Computed values

Formula  Space group  Case  Method  ε_⊥ (normal to the (001) plane) [%]
Ga7As6Sb  I-4m2  under biaxial strain of -1.6% in the (001) plane  DFT-PBEsol  1.435
CoNiSi4  P4/mmm  under biaxial strain of -1.5% in the (001) plane  DFT-PBEsol  1.856